Simulation summary

orthorhombic NbPS (No. 71) by r2SCAN with the coupling to phonons -> r2SCAN Sommerfeld coefficient 4.82 mJ/(mol K²)
rhombohedral Tl3PbNi4O14 (No. 166), double counting: following, bands: r2scan, kelvin: 600 by r2SCAN+DMFT at 600 K -> DMFT magnetic-ion character of the band-edge states (lesser of the two edge values, 0 if there is no gap or a broad band defines it) 0.00 %